| formula | space group | method | net moment [μB per atom] |
|---|---|---|---|
| Ti3Rh2Ag | P4/mmm | HSE | 0.42 |